DFT results

clean Mo(110) surface, reaction C8H20NSi* → CH2* + C7H18NSi* at a full inhibitor layer of butyl(dimethylamino)dimethylsilane (bound by SiMe2(nBu)(NMe2) → SiC8H20N* + ½ H2; 2.0 per nm²), 1.54 nm² cell | RPBE//r2SCAN+rVV10 (remark: r2SCAN+rVV10 missed its lab check on layers' densities and losses; an unconfirmed saddle) | activation energy barrier: 0.53 eV
amorphous HfO2 with 6.7 OH per nm², HfCl4 adsorbed on a full inhibitor layer of 1,3-dimethylimidazol-2-ylidene (bound by IMe + H* → C5H9N2*; 0.8 per nm²), 1.19 nm² cell | transition-state theory on HSE06-D3(BJ)//r2SCAN+rVV10 (remark: not checked against measurements; one patch of a glass that a learned potential made; with estimated vibrations) | E_a(molecular desorption, 250 °C) in the Arrhenius rate law: 3.46 eV | log10 k_des (k_des in s⁻¹) for desorption of the intact molecule at 150 °C: -23.1 | log10 k_des (k_des in s⁻¹) for desorption of the intact molecule at 250 °C: -15.2 | log10 k_des (k_des in s⁻¹) for desorption of the intact molecule at 350 °C: -9.8
amorphous SiO2 with 4.1 OH per nm², reaction Co(CO)3(NO) → Co(CO)2(NO)* + CO at a full inhibitor layer of (dimethylamino)trimethylsilane (bound by SiMe3(NMe2) + H* → SiC3H9* + C2H7N; 2.8 per nm²), less one molecule per cell,, 1.45 nm² cell | ωB97M-V//r2SCAN+rVV10 (remark: not checked against measurements; its electronic state is in doubt; one patch of a glass that a learned potential made; the slab has a lower form) | reaction energy to the adsorbed products, relative to the separated reactants: 0.42 eV | E(separated products) − E(separated reactants): 0.55 eV
clean W(110) surface, reaction Hf(NMe2)4 → Hf(NMe2)3* + NMe2* (Hf(NMe2)4 = tetrakis(dimethylamido)hafnium) at a full inhibitor layer of butylsilane (bound by SiH3(nBu) → SiC4H11* + ½ H2; 4.7 per nm²), 1.48 nm² cell | rev-vdW-DF2//r2SCAN+rVV10 (remark: not checked against measurements; from a constrained structure, not a true saddle) | TS energy relative to separated reactants: 5.57 eV | E_a from the adsorbed state: 6.11 eV | E_TS(inhibited) − E_TS(uninhibited), each at its best site: 8.57 eV
TiN (100), bare, reaction [C4H9S]* + LaCp3 → C5H5* + [C4H9S]La(C5H5)2 (LaCp3 = tris(cyclopentadienyl)lanthanum) at a full inhibitor layer of butanethiol (bound by BuSH → C4H9S* + ½ H2; 5.6 per nm²), 1.78 nm² cell, gas at 10 Pa | transition-state theory on rev-vdW-DF2//r2SCAN+rVV10 (remark: not checked against measurements; an inhibitor lifts off the surface, over an unknown barrier; from a constrained structure, not a true saddle; the reference layer relaxed to a lower form; with estimated vibrations) | Arrhenius activation energy of the reaction from the adsorbed state at 250 °C: 4.80 eV | lg(k/s⁻¹) for the reaction starting from the adsorbed state, 250 °C: -33.6 | log10 of the reactive sticking coefficient at 250 °C: -46.2
clean Cu(111) surface, reaction Ru(chd)(CO)3 → Ru(CO)3* + chd* (Ru(chd)(CO)3 = tricarbonyl(1,3-cyclohexadiene)ruthenium) at a full inhibitor layer of acetylacetone (enol) (bound by Hacac → C5H7O2* + ½ H2; 2.7 per nm²), 1.48 nm² cell, gas at 10 Pa | transition-state theory on rev-vdW-DF2//r2SCAN+rVV10 (remark: not checked against measurements; from a constrained structure, not a true saddle; the inhibitors move aside, over an unknown barrier; with estimated vibrations) | Arrhenius activation energy of the reaction from the adsorbed state at 250 °C: 0.76 eV | lg(k/s⁻¹) for the reaction starting from the adsorbed state, 250 °C: 6.7 | log10(k_−1/s⁻¹) for the reverse step at 250 °C: 2.9 | log10 of the one-way (forward) rate per site in s⁻¹ at 250 °C, with no reverse reaction: -6.8
clean Ru(0001) surface, reaction HfCl4 → HfCl3* + Cl* at a full inhibitor layer of pivalic acid (bound by tBuCOOH → C5H9O2* + ½ H2; 3.8 per nm²), less one molecule per cell,, 1.57 nm² cell, gas at 10 Pa | transition-state theory on r2SCAN+rVV10 (remark: not checked against measurements; from a constrained structure, not a true saddle; the inhibitors move aside, over an unknown barrier; the rate leaves out the wait in a deeper state, so may be far too fast; the top may be a constrained point on the way into the layer; with estimated vibrations) | log10 of the net rate per site in s⁻¹ at 250 °C, ignoring competing reactions: -0.5 | log10 of the net rate per site in s⁻¹ at 350 °C, ignoring competing reactions: -0.4